Simulation summary

Formula & Space group & Functional & K0 [GPa] \\
\hline
MgZn₅S₃Se₃ & P3m1 & DFT-PBEsol & 67 \\
ZnHfO3 & R3c & DFT-PBEsol & 180 \\
lithium thallium aluminum chloride (LiTl₂AlCl₆) & Fm-3m & DFT-PBEsol & 31 \\
Nb2Se3Te & P-6m2 & HSE06+D3(BJ) & 58 \\
tin indium oxide (Sn₃InO) & Pm-3m & DFT (LDA) & 70 \\
copper indium gallium oxide (Cu₂InGaO₄) & C2/m & DFT-PBEsol & 148 \\
Zr₂Sn₃S₄Se₆ & P3m1 & rVV10 & 36 \\
scandium hafnium gallium carbide (Sc₃HfGa₂C₂) & P3m1 & DFT-PBEsol & 106 \\
silver indium germanide (Ag₃In₂Ge) & P6/mmm & DFT-PBEsol & 75 \\
InBi & F-43m & DFT-PBEsol & 36 \\
beryllium cadmium zinc telluride (Be₂CdZnTe₄) & I-4 & DFT-PBEsol & 52 \\
silver vanadium telluride (Ag₃VTe₄) & P-43m & DFT (LDA) & 25 \\
Ca-Ag-Mg compound Ca₂AgMg & Amm2 & DFT-PBEsol & 30 \\
HfTi₂C₂N & P3m1 & MACE-MPA-0 (machine-learned potential) & 262 \\
Ta-V-Al-Sn compound Ta₄V₄AlSn₃ & P2/m & DFT-PBEsol & 178 \\
potassium rubidium thallium oxide (KRbTl₂O₂) & Cm & DFT-HSE06 & 21 \\